Simulation summary

| crystal | symmetry | system | method | remark | result | measured |
|---|---|---|---|---|---|---|
| PH₄Br | P4/nmm | - | r2SCAN+D3(BJ) | - | lattice constant a 5.925 Å; lattice constant c 4.348 Å | a = 6.042, c = 4.378 Å (tetragonal) |
| magnesium yttrium copper silicide Mg₃Y₃CuSi₂ | P-62m | - | r²SCAN | - | density of states within about 0.4 eV of the Fermi level 0.327 states/eV per atom | - |
| V₄AlC₂P | P-6m2 | - | r²SCAN | - | density of states within about 0.4 eV of the Fermi level 0.483 states/eV per atom | - |
| IrO2 | P42/mnm | Pd substituting for Ir, 1 in 8 | BLYP | doubtful: it includes the strain energy of another functional's geometry | substitution energy 1.4 eV | - |
| hafnium titanium nitride Hf₇Ti₅N₁₆ | Pm | - | PET-OMAD-S+D3(BJ) (machine-learned potential) | doubtful: the cell and its end members may not have kept one structure | energy of mixing from Hf3N4 and Ti3N4 in the Pnma structure 28.30 meV/atom | - |
| calcium aluminum silicide Ca₄Al₃Si | Pmm2 | As(Si), 1 in 4 | r²SCAN | - | density of states within about 0.4 eV of the Fermi level 0.514 states/eV per atom | - |
| strontium silicide SrSi₂ | R-3m | Ba(Sr), 1 in 8 | GGA-PBEsol | - | density of states within about 0.4 eV of the Fermi level 0.219 states/eV per atom | - |
| intermetallic ScHf₃Pt₂ (010) surface | Pmc2₁ | 8.1 Å film | r2SCAN+SOC | - | work function 3.6 eV | - |
| AgAsO₃ (110) surface | C2/m | 12.2 Å film | HISS | - | ionization energy 7.8 eV | - |
| Al₃As₂Sb | Pm | V(As)× (site 3 of 4), 48-atom cell | PBEsol+D3(BJ) | - | net spin moment of the cell 0.995 μB; largest spin moment on one atom 0.085 μB | - |
| platinum nickel silicide PtNi₃Si₄ | P2₁/m | (010) surface plane, 8.5 Å film | MVS | - | work function 4.8 eV | - |
| intermetallic Ti₃CuGa₃ | C2/m | Ti(Ga)× (next to 1 Cu, 3 Ga and 7 Ti), 42-atom cell | GGA-PBEsol | - | density of states within about 0.4 eV of the Fermi level 0.758 states/eV per atom | - |
| vanadium cobalt nickel silicide V₂CoNiSi₂ | R-3m | - | GGA-PBEsol | - | lowest optical phonon at the zone centre (negative if imaginary) 168.1 cm⁻¹ | - |
| iron cobalt boride Fe₅Co₃B₈ | Pm | V(Co)× (site 2 of 3), 32-atom cell | r²SCAN | - | density of states within about 0.4 eV of the Fermi level 0.500 states/eV per atom; spin polarisation near the Fermi level -24.30 %; net spin moment of the cell 16.29 μB; largest spin moment on one atom 2.072 μB | - |
| intermetallic Ag₄InBi | F-43m | Cd(In), 1 in 4 | r²SCAN | - | lattice constant a 7.936 Å; mean distance from the doped site to its 16 nearest neighbours 3.319 Å; change in volume per atom -0.731 % | - |
| intermetallic TaNb₇ | I4/mmm | V(Ta)×, 32-atom cell | GGA-PBEsol | - | density of states within about 0.4 eV of the Fermi level 1.350 states/eV per atom | - |
| intermetallic Gd₃ScCu₁₆Ga₄ | P-43m | - | GGA-PBEsol | - | calculated band gap 0.0 eV | - |
| SrGe₂O₅ | C2/c | In(Ge) (6-fold site), 1 in 8 | r²SCAN | - | lattice constant a 6.760 Å; lattice constant b 9.090 Å; lattice constant c 7.095 Å; mean distance from the doped site to its 6 nearest neighbours 2.134 Å; change in volume per atom 3.734 % | - |
| lanthanum bismuth antimonide LaBi₂Sb₂ | Cmcm | (001) surface plane, 9.5 Å film | LDA | doubtful | density of states within about 0.2 eV of the Fermi level 0.345 states/eV per atom | - |
| Ca2ZnGa4Al3 | P-4m2 | neutral Ga vacancy (site 3 of 3), 30-atom cell, from the pure elements | PET-OMat-S (machine-learned potential) | - | formation energy 1.3 eV | - |
| intermetallic Ni₃AgIn₂ | P-6m2 | - | HSE | - | density of states within about 0.4 eV of the Fermi level 0.420 states/eV per atom | - |
| hafnium zirconium oxide Hf₃ZrO₈ | I-42m | V(O)× (next to 1 Hf and 1 Zr), 24-atom cell | GGA-PBEsol | - | calculated widest gap near the Fermi level 2.571 eV; calculated gap between filled and empty levels 1.060 eV | - |
| Sr2CuCrO3S | P4/nmm | (100) surface, 5.8 Å film | GGA-PBEsol | - | electron affinity 2.6 eV | - |
| scandium indium nitride ScIn₅N₆ | P31m | - | r²SCAN | - | lattice constant a 6.138 Å; lattice constant c 5.679 Å | - |